DFT results

elemental iron (Fm-3m), (111) surface, 5.9 Å film by WC (remark: doubtful) → work function 5.30 eV [experimental value: Fe (bcc, Im-3m): work function 4.81 eV (single crystal, (111) face, photoemission)]
gamma-CuTi-type TiAg, (100) surface, 8.7 Å film by DFT-PBE → work function 3.61 eV
MoGeSi (Cmcm), (001) surface, 11.6 Å film by optB88-vdW → work function 4.25 eV
molybdenum digermanide (Pnma), (001) surface, 17.1 Å film by DFT-PBE → work function 3.91 eV
Pt2GeSi (Pmma), (100) surface, 4.9 Å film by vdW-DF-C09 → work function 4.86 eV
Pt2Pd3 (Immm), (110) surface, 9.1 Å film by DFT-PBE → work function 5.41 eV
NbCrAlC (P-6m2), (11-20) surface, 7.4 Å film by DFT-PBEsol (remark: doubtful) → work function 3.80 eV
GeBi2Se2Te2 (R3m), 2D form, 2 layers by rev-vdW-DF2 (remark: doubtful) → work function 4.31 eV
Pb3C2Ge (P3m1), (11-20) surface, 7.8 Å film by DFT-r2SCAN → work function 4.20 eV
alpha-nickel sulphide (P63/mmc), (11-20) surface, 6.8 Å film by DFT-PBE → work function 4.95 eV
SnCuO2 (P4mm), 2D form, 1 layer by revPBE+D3(BJ) (remark: doubtful) → work function 5.00 eV
RhCo2 (P-3m1), (10-10) surface, 9.0 Å film by DFT-PBE → work function 4.62 eV
Zr (Fm-3m), (001) surface, 4.5 Å film by DFT-r2SCAN → work function 4.00 eV [experimental value: Zr (P63/mmc): work function 4 eV (approximate mid-value of reported values)]
Fe2CoPd (P4/mmm), (110) surface, 3.8 Å film by DFT-PBEsol → work function 4.74 eV
L12 Fe3Pt (Pm-3m), (111) surface, 4.2 Å film by revPBE → work function 4.57 eV
FeCoB2 (Amm2), (010) surface, 8.6 Å film by DFT-PBE → work function 4.75 eV
Co3Si (P63/mmc), (0001) surface, 7.9 Å film by DFT-PBEsol → work function 5.01 eV
TiHfCN (P4/mmm), (110) surface, 6.7 Å film by DFT-PBE → work function 3.06 eV
Pb3SeTe2 (P-3m1), (10-10) surface, 3.9 Å film by DFT (LDA) → work function 4.31 eV
Zr2RuFeSe2 (R3m), (11-20) surface, 8.4 Å film by RPBE (remark: doubtful) → work function 3.03 eV
SrCu2O3 (Pmmn), (100) surface, 9.9 Å film by DFT-PBE → work function 4.36 eV
ZrMoN2 (P-6m2), (11-20) surface, 5.9 Å film by DFT-PBEsol → work function 3.76 eV
CoNi6 (C2/m), (100) surface, 5.0 Å film by vdW-DF → work function 4.28 eV
NbW2Si6 (C2/m), (001) surface, 13.5 Å film by DFT-PBE → work function 4.23 eV
LaNiSi2 (Cmcm), (001) surface, 6.1 Å film by DFT-r2SCAN → work function 3.74 eV
diarsenic tritelluride, S_As (3-fold site) in a sheet, 25% S by DFT-PBE (remark: doubtful) → work function 4.45 eV
Cr (Im-3m), (111) surface, 6.5 Å film by DFT-PBEsol → work function 4.34 eV [experimental value: Cr (bcc, Im-3m): work function 4.6 eV]
Ni3Al4 (C2/m), (001) surface, 6.2 Å film by DFT-PBEsol → work function 4.72 eV
zirconium(IV) telluride (P-3m1), 2D form, 2 layers by PBE+rVV10L → work function 4.92 eV
PtCu2 (P21/m), (001) surface, 12.8 Å film by DFT-PBEsol → work function 5.30 eV
WCTe (Cmc21), 2D form, 3 layers by DFT (LDA) → work function 4.51 eV
Ta (Im-3m), (111) surface, 6.6 Å film by DFT-PBE → work function 3.79 eV [experimental value: work function 4 eV (bcc, single crystal, (111) face, thermionic emission)]